{"compound": "monoclinic Ba3Ni3As4", "space_group": "C2/m, #12", "method": "r2SCAN meta-GGA", "remark": "the magnetic order is undecided", "maximum on-site magnetic moment [μ_B]": 0.06, "magnetisation μ_0M [T]": 0.01, "absolute spin polarisation at the Fermi level [%]": 6, "energy of the lowest non-ferromagnetic order relative to the ferromagnetic state [meV per magnetic atom]": 0.0}
{"compound": "LiRh2Al", "space_group": "Fm-3m", "system": "(210) surface", "method": "r2SCAN meta-GGA", "γ_surf [J/m²]": 2.04}
{"compound": "monoclinic CaCSbF", "space_group": "Pm, #6", "method": "r2SCAN meta-GGA", "net magnetic moment μ [μ_B/atom]": 0.00}
{"compound": "ScBi3As4", "space_group": "C2", "method": "r2SCAN+rVV10", "average volume per atom [Å3/atom]": 25.4}
{"compound": "tetragonal BeMn2F6", "space_group": "I4_1/acd, #142", "system": "double counting: following, bands: r2scan, kelvin: 600", "method": "r2SCAN+DMFT at 600 K, paramagnetic", "E_g (DMFT, paramagnetic) [eV]": 7.0, "maximum single-axis long-lived local moment of the paramagnetic phase from DMFT [μ_B]": 4.94, "largest instantaneous local magnetic moment along one axis from DMFT [μ_B]": 4.94}
{"compound": "orthorhombic Pa2CrSi2", "space_group": "Pbam, #55", "method": "r2SCAN meta-GGA", "maximum on-site magnetic moment [μ_B]": 2.64, "magnetisation μ_0M [T]": 0.00, "absolute spin polarisation at the Fermi level [%]": 0.00, "energy of the lowest non-ferromagnetic order relative to the ferromagnetic state [meV per magnetic atom]": -26}
{"compound": "monoclinic TiAgAu2P5", "space_group": "P2_1/m, #11", "method": "r2SCAN+rVV10", "mass density [g/cc]": 7.04, "decomposition energy (negative if stable) [meV per atom]": 215, "atomisation energy per atom [eV atom⁻¹]": 3.89, "D(E_F) [per eV per atom]": 0.28}
{"compound": "hexagonal VMo3Se8", "space_group": "P-6m2, #187", "method": "r2SCAN+rVV10", "remark": "the magnetic order is undecided", "maximum on-site magnetic moment [μ_B]": 1.03, "magnetisation μ_0M [T]": 0.05, "absolute spin polarisation at the Fermi level [%]": 44, "energy of the lowest non-ferromagnetic order relative to the ferromagnetic state [meV per magnetic atom]": 0.0}
{"compound": "rhombohedral Li12MnO7", "space_group": "R-3m, #166", "method": "r2SCAN+U", "maximum on-site magnetic moment [μ_B]": 4.30, "magnetisation μ_0M [T]": 0.00, "energy of the lowest non-ferromagnetic order relative to the ferromagnetic state [meV per magnetic atom]": -13}
{"compound": "orthorhombic MgCd2FeSn2O8", "space_group": "P222_1, #17", "system": "ion: Mg, by: vacancy, directions: 1", "method": "a learned potential (on structures that it relaxed and DFT didn't)", "diffusion barrier of magnesium vacancies along the easiest route, computed with a machine-learning force field (MLFF) [eV]": 3.75}
{"compound": "tetragonal NaCu2ScF8", "space_group": "P4/mcc, #124", "method": "r2SCAN+U", "formation energy per atom [eV atom⁻¹]": -2.88}
{"compound": "orthorhombic HfTa2O7", "space_group": "Pnna, #52", "method": "r2SCAN+rVV10", "net magnetic moment μ [μ_B/atom]": 0.00}
{"compound": "orthorhombic TiFeRh3ZnAl2", "space_group": "Pmm2, #25", "method": "r2SCAN meta-GGA", "formation energy per atom [eV atom⁻¹]": -0.77}
{"compound": "Lu2Pd3S6", "space_group": "Im-3m", "method": "HSE06 with spin-orbit coupling", "calculated E_g [eV]": 2.48}
{"compound": "rhombohedral Co2NiCu5", "space_group": "R-3m, #166", "method": "r2SCAN meta-GGA", "modulus of rigidity (G) [GPa]": 68, "E [GPa]": 182}
{"compound": "tetragonal Zr3Be4B4", "space_group": "I4/mmm, #139", "method": "r2SCAN meta-GGA", "formation energy per atom [eV atom⁻¹]": -0.53}
{"compound": "NiCo3S4", "space_group": "R3m", "method": "r2SCAN+rVV10", "mass density [g/cc]": 5.78, "atomisation energy per atom [eV atom⁻¹]": 4.44, "D(E_F) [per eV per atom]": 0.535}
{"compound": "tetragonal Sn2VO4", "space_group": "P4_2/mbc, #135", "method": "r2SCAN meta-GGA", "formation energy per atom [eV atom⁻¹]": -1.90}
{"compound": "hexagonal V5Os3B12", "space_group": "P-6m2, #187", "method": "r2SCAN meta-GGA", "bulk modulus B [GPa]": 303}
{"compound": "hexagonal Ru6Si", "space_group": "P6_3/m, #176", "method": "r2SCAN meta-GGA", "calculated E_g [eV]": 0.00}
{"compound": "rhombohedral Ca2Cu2Te3", "space_group": "R-3m, #166", "method": "HSE06 hybrid DFT", "average volume per atom [Å3/atom]": 26.5}
{"compound": "tetragonal Nb3NiSi2", "space_group": "I4/mcm, #140", "method": "r2SCAN meta-GGA", "mass density [g/cc]": 7.25, "decomposition energy (negative if stable) [meV per atom]": 155, "atomisation energy per atom [eV atom⁻¹]": 6.11, "D(E_F) [per eV per atom]": 0.62}
{"compound": "orthorhombic RhPdSn", "space_group": "Pnma, #62", "method": "r2SCAN meta-GGA", "net magnetic moment μ [μ_B/atom]": 0.00}
{"compound": "Sc6Ru8Ir8Si7", "space_group": "Fm-3m", "system": "(100) surface", "method": "r2SCAN meta-GGA", "γ_surf [J/m²]": 2.10}